Calculated properties

formula	space group	case	theory	remark	energy stored in the relaxed damage [eV]
Si3N4	-	recoiling N atom, β-Si3N4 structure, off the threefold axes, bonded to 3 Si, 182-atom cell at 0 K, kicked along [0.21 -0.78 0.57 1], 27° from pointing at a bonded neighbour, on a line that passes 0.8 Å from the Si atom 1.5 Å ahead, one trajectory after a recoil of 24.8 eV	PBEsol on r²SCAN geometries	not checked against measurements	9.04
cubic MgO	#225	struck O lattice atom, E_PKA = 35.7 eV, one run, T = 0 K, 184 atoms, CN = 6 (Mg), initial velocity along [0.59 -0.85 -1], 46° off the PKA→bonded neighbor vector, impact parameter b = 0.8 Å to Mg 3.5 Å ahead	r²SCAN	not checked against measurements	10.05